{"formula": "orthorhombic InBiTe", "sg": "Pnma", "xc": "r2SCAN+rVV10 shifted to the HSE06 gap", "refractive index in the long-wavelength limit": 3.80, "optical permittivity ε_opt": 14.5, "index of refraction at 589 nm": 5.03, "zero-frequency electronic birefringence Δn(0)": 0.393, "birefringence value (Δn) at λ = 589 nm": 1.254, "threshold energy for direct absorption of 1 per micrometer [eV]": 1.04}
{"formula": "orthorhombic AgBa3F7", "sg": "Cmcm", "xc": "r2SCAN shifted to the HSE06 gap", "refractive index in the long-wavelength limit": 1.58, "optical permittivity ε_opt": 2.50, "index of refraction at 589 nm": 1.59, "zero-frequency electronic birefringence Δn(0)": 0.018, "birefringence value (Δn) at λ = 589 nm": 0.019, "V-number": 72}
{"formula": "triclinic WIn2CsF8", "sg": "P-1", "xc": "r2SCAN+U shifted to the HSE06 gap", "refractive index in the long-wavelength limit": 2.65, "optical permittivity ε_opt": 7.03, "index of refraction at 589 nm": 1.49, "zero-frequency electronic birefringence Δn(0)": 2.240, "birefringence value (Δn) at λ = 589 nm": 1.013, "threshold energy for direct absorption of 1 per micrometer [eV]": 0.87}
{"formula": "CsBiSiS4", "sg": "P21/c", "xc": "r2SCAN shifted to the HSE06 gap with spin–orbit coupling", "refractive index in the long-wavelength limit": 2.46, "optical permittivity ε_opt": 6.03, "index of refraction at 589 nm": 2.71, "zero-frequency electronic birefringence Δn(0)": 0.140, "birefringence value (Δn) at λ = 589 nm": 0.214, "threshold energy for direct absorption of 1 per micrometer [eV]": 2.72}
{"formula": "monoclinic ReKF5", "sg": "C2/c", "xc": "r2SCAN shifted to the HSE06 gap", "refractive index in the long-wavelength limit": 1.47, "optical permittivity ε_opt": 2.15, "index of refraction at 589 nm": 1.48, "zero-frequency electronic birefringence Δn(0)": 0.018, "birefringence value (Δn) at λ = 589 nm": 0.036, "V-number": 34}
{"formula": "orthorhombic CoLuKO3", "sg": "Cmcm", "xc": "r2SCAN+U shifted to the HSE06 gap", "refractive index in the long-wavelength limit": 1.83, "optical permittivity ε_opt": 3.36, "index of refraction at 589 nm": 1.87, "zero-frequency electronic birefringence Δn(0)": 0.130, "birefringence value (Δn) at λ = 589 nm": 0.147, "V-number": 28}
{"formula": "tetragonal C24H20O4PRe", "sg": "I-4", "xc": "r2SCAN+rVV10 shifted to the HSE06 gap", "refractive index in the long-wavelength limit": 1.83, "optical permittivity ε_opt": 3.35, "index of refraction at 589 nm": 1.88, "zero-frequency electronic birefringence Δn(0)": 0.062, "birefringence value (Δn) at λ = 589 nm": 0.070, "V-number": 23}
{"formula": "monoclinic Ti3LaO7", "sg": "P21/m", "xc": "r2SCAN+U shifted to the HSE06 gap", "refractive index in the long-wavelength limit": 2.51, "optical permittivity ε_opt": 6.31, "index of refraction at 589 nm": 1.74, "zero-frequency electronic birefringence Δn(0)": 0.437, "birefringence value (Δn) at λ = 589 nm": 0.777, "threshold energy for direct absorption of 1 per micrometer [eV]": 1.39}
{"formula": "monoclinic Ru2NiSr6O12", "sg": "C2/m", "xc": "r2SCAN+U shifted to the HSE06 gap", "refractive index in the long-wavelength limit": 2.32, "optical permittivity ε_opt": 5.36, "index of refraction at 589 nm": 2.60, "zero-frequency electronic birefringence Δn(0)": 0.152, "birefringence value (Δn) at λ = 589 nm": 0.316, "threshold energy for direct absorption of 1 per micrometer [eV]": 2.28}
{"formula": "monoclinic NaAsBr4", "sg": "C2/c", "xc": "r2SCAN+rVV10 shifted to the HSE06 gap", "refractive index in the long-wavelength limit": 2.17, "optical permittivity ε_opt": 4.71, "index of refraction at 589 nm": 2.30, "zero-frequency electronic birefringence Δn(0)": 0.143, "birefringence value (Δn) at λ = 589 nm": 0.197, "V-number": 11}
{"formula": "orthorhombic MgCaSiO4", "sg": "Pnma", "measured": "refractive index 1.66 (monticellite, at 589 nm, mean index), size of the birefringence 0.011 (monticellite, may contain up to 10% forsterite in solid solution)", "xc": "r2SCAN shifted to the HSE06 gap", "refractive index in the long-wavelength limit": 1.69, "optical permittivity ε_opt": 2.86, "index of refraction at 589 nm": 1.71, "zero-frequency electronic birefringence Δn(0)": 0.005, "birefringence value (Δn) at λ = 589 nm": 0.004, "V-number": 64}
{"formula": "orthorhombic MgSr2As2", "sg": "Ibam", "xc": "r2SCAN+rVV10 shifted to the HSE06 gap", "refractive index in the long-wavelength limit": 2.73, "optical permittivity ε_opt": 7.46, "index of refraction at 589 nm": 3.18, "zero-frequency electronic birefringence Δn(0)": 0.070, "birefringence value (Δn) at λ = 589 nm": 0.205, "threshold energy for direct absorption of 1 per micrometer [eV]": 1.97}
{"formula": "NaP4N7", "sg": "Pmn21", "xc": "r2SCAN shifted to the HSE06 gap", "refractive index in the long-wavelength limit": 1.93, "optical permittivity ε_opt": 3.71, "index of refraction at 589 nm": 1.96, "zero-frequency electronic birefringence Δn(0)": 0.042, "birefringence value (Δn) at λ = 589 nm": 0.045, "V-number": 46}
{"formula": "monoclinic Ir2VTaGe2", "sg": "Pm", "xc": "r2SCAN shifted to the HSE06 gap", "refractive index in the long-wavelength limit": 4.18, "optical permittivity ε_opt": 17.5, "index of refraction at 589 nm": 5.78, "zero-frequency electronic birefringence Δn(0)": 0.035, "birefringence value (Δn) at λ = 589 nm": 0.288, "threshold energy for direct absorption of 1 per micrometer [eV]": 1.89}
{"formula": "orthorhombic PdSrBaF6", "sg": "Aea2", "xc": "r2SCAN shifted to the HSE06 gap", "refractive index in the long-wavelength limit": 1.55, "optical permittivity ε_opt": 2.41, "index of refraction at 589 nm": 1.57, "zero-frequency electronic birefringence Δn(0)": 0.032, "birefringence value (Δn) at λ = 589 nm": 0.035, "V-number": 62}
{"formula": "Cs2Rb2ZnP2", "sg": "R-3m", "xc": "r2SCAN+rVV10 shifted to the HSE06 gap", "refractive index in the long-wavelength limit": 2.24, "optical permittivity ε_opt": 5.00, "index of refraction at 589 nm": 2.65, "zero-frequency electronic birefringence Δn(0)": 0.374, "birefringence value (Δn) at λ = 589 nm": 0.636, "threshold energy for direct absorption of 1 per micrometer [eV]": 2.20}